Simulation summary

## Rh₃CoO₆ (No. 38)
PBE+U results
net magnetization: 0.3 μB per atom

## MnV₂O₆ (No. 12)
DFT-r2SCAN results
net magnetization: 0.6 μB per atom

## Mo₃VTe₈ (No. 187), +3% biaxial strain in (0001), no Poisson relaxation
DFT (LDA) results
net magnetization: 0.1 μB per atom

## VZrS2Te2 (P-6m2), on the lattice of WZrS2Te2
optB88-vdW results
net magnetization: 0.1 μB per atom

## RuCoSi₂ (No. 4)
rev-vdW-DF2 results
net magnetization: 0.2 μB per atom

## HfNb₂TiO₈ (No. 35), (010) in-plane biaxial strain of +4.5%
DFT (LDA) results
net magnetization: 0.2 μB per atom

## Gd2O2Se (P-3m1), -0.75% uniaxial strain along [0001]
PBE+U results
net magnetization: 2.8 μB per atom

## rhombohedral BiFeO₃ (No. 161), +3% biaxial strain in (0001), no Poisson relaxation
MS2 results
net magnetization: 0.0 μB per atom
observed: BiFeO3 (perovskite): saturation moment per atom 0.01 μB (in a saturating field, 5 K, weak ferromagnetism of canted antiferromagnet, epitaxial film, SQUID magnetometry)

## Nb₃VO₈ (No. 65), under uniaxial strain of -3% in the [010] direction, other dimensions fixed
DFT-r2SCAN results
remark: not the ground state
net magnetization: 0.3 μB per atom

## Mg₄VN₄ (No. 215), (001) in-plane biaxial strain of +1.2%
DFT-PBEsol results
net magnetization: 0.1 μB per atom

## Rb2MnC2O6 (Fdd2)
PBE+U results
net magnetization: 0.0 μB per atom

## VTe₂, two-dimensional structure
revPBE results
net magnetization: 0.3 μB per atom